Task: estimate the r2SCAN+rVV10 result for elpasolite CoKCs2F6.
Answer: net spin moment 0.00 μB per atom

Task: estimate the DFT (r2SCAN) result for ZnPb2TeO6 in Fm-3m.
Answer: net spin moment 0.00 μB per atom

Task: estimate the DFT (r2SCAN) result for lanthanum nickel carbide (LaNiC2) in Cmcm.
Answer: net spin moment 0.00 μB per atom

Q: What does DFT (r2SCAN) give for LiMoN2 (lithium molybdenum nitride) in P6_3/mmc?
A: The net spin moment is 0.00 μB per atom.

Q: What does DFT (r2SCAN) give for spinel CdDy2S4 (remark: 4f moments left out)?
A: The net spin moment is 0.00 μB per atom.

Task: estimate the DFT (PBE) result for NaCl-type tin selenide.
Answer: net spin moment 0.00 μB per atom

Q: What does r2SCAN+U give for NiTc2O6 (nickel technetium oxide) in P4_2/mnm (remark: the magnetic order is undecided)?
A: The net spin moment is 0.22 μB per atom.

Q: What does DFT (PBE) give for Cs3AuSn4 in Pmmn?
A: The net spin moment is 0.00 μB per atom.